## CdPb2Se2Te (space group P3m1)
BEEF-vdW results
elastic constant C13: 33.44 GPa
elastic constant C33: 64.16 GPa
elastic constant C44: 17.91 GPa
VRH Poisson's ratio: 0.336
longitudinal sound velocity v_l (polycrystalline): 2.960 km/s
transverse wave speed c_T in a polycrystalline solid: 1.470 km/s

## Cd3Zn2S4Te (space group Imm2)
GGA-PBEsol results
formation energy per atom: -0.61 eV/atom

## Al5N2PAs2 (space group R3m)
GGA-PBEsol results
formation energy per atom: -0.49 eV/atom

## 2H-S2W, at a pressure of 3 GPa
DD-RSH-CAM results
calculated E_g: 1.32 eV
experimental value: S2W (P63/mmc) at ambient pressure: band gap 1.4 eV (bulk, indirect)

## B3 BeSe, (001) in-plane biaxial strain of +3%
r2SCAN-L results
calculated minimum direct band gap: 4.280 eV
experimental value: unstrained BeSe (zincblende, F-43m): smallest direct gap 5.5 eV (direct gap at zone centre)

## IrPtZnZr (space group I-4m2)
GGA-PBEsol results
formation energy per atom: -0.78 eV/atom

## Ge3Te4 (space group R-3m), constrained to the Sn3Te4 lattice
r2SCAN+rVV10 results
remark: without LO-TO splitting
highest Γ-point phonon frequency: 180 cm⁻¹

## CN (space group Pnnm), -4.5% biaxial strain in the (010) plane, other dimensions held
HISS results
frequency of the lowest Γ-point optical mode (negative values denote imaginary frequencies): 402.0 cm⁻¹